Computed values

an orthorhombic (Pca2_1) Hf<sub>0.5</sub>Zr<sub>0.5</sub>O<sub>2</sub>(001) ferroelectric capacitor with Ti-terminated TiN(111) electrodes at zero bias (8 cation planes thick, ordered alloy, rock-salt TiN strained to fit the film, abrupt single-domain model, polarization counted from cubic fluorite, with La in place of all the outermost cations and 1/2 O removed for each outermost cation at its top interface, polarized away from the top interface) was studied in r2SCAN+rVV10 (remark: not checked against measurements; the film became distorted at an interface), where its polarization along the film normal for the mid-film structure at zero electric field, with respect to cubic fluorite equals 41.1 μC cm⁻², its electric displacement D at the film center equals 37.4 μC cm⁻², its perpendicular strain ε<sub>⊥</sub> at the centre of the film, measured from bulk with the same in-plane lattice equals 0.4 % and its bulk value of the average out-of-plane cation–anion polar shift equals 0.29 Å.
Within r2SCAN+rVV10, the Ru(0001)/w-Al<sub>0.67</sub>Sc<sub>0.33</sub>N(0001)/Ru(0001) junction in short circuit (8 cation planes thick, ordered alloy with zigzag chains of the rarer cation, hcp Ru strained to fit the film, abrupt single-domain model, with 1/3 N added for each outermost cation at its top interface, polarized toward the top interface) (remark: not checked against measurements) is found to have an out-of-plane zero-field polarization of the structure at the film center, relative to the layered hexagonal phase of 108.5 μC cm⁻², an electric displacement D at the film center of 109.9 μC cm⁻², a perpendicular strain ε<sub>⊥</sub> at the centre of the film, measured from bulk with the same in-plane lattice of 0.4 % and a bulk value of the average out-of-plane cation–anion polar shift of 0.50 Å.
a shorted parallel-plate capacitor made of (0001)-oriented WZ Ga<sub>0.67</sub>Sc<sub>0.33</sub>N and (111)-oriented, tantalum-terminated TaC electrodes (8 cation planes thick, ordered alloy with zigzag chains of the rarer cation, rock-salt TaC strained to fit the film, abrupt single-domain model) was studied in r2SCAN+rVV10 (remark: not checked against measurements), where its out-of-plane zero-field polarization of the structure at the film center, relative to the layered hexagonal phase equals 112.1 μC cm⁻², its electric displacement D at the film center equals 109.6 μC cm⁻², its perpendicular strain ε<sub>⊥</sub> at the centre of the film, measured from bulk with the same in-plane lattice equals -0.3 % and its bulk value of the average out-of-plane cation–anion polar shift equals 0.58 Å.
Within r2SCAN+rVV10, a shorted MIM capacitor with a wurtzite GaN(0001) dielectric and Nb(110) electrodes (8 cation planes thick, bcc Nb strained to fit the film, single domain) (remark: not checked against measurements; an electrode reconstructed; an interface reacted; a band edge is near the Fermi level in r2SCAN+rVV10, so carriers may spill into the film) is found to have an out-of-plane zero-field polarization of the structure at the film center, relative to the layered hexagonal phase of 135.6 μC cm⁻² and an electric displacement D at the film center of 137.9 μC cm⁻².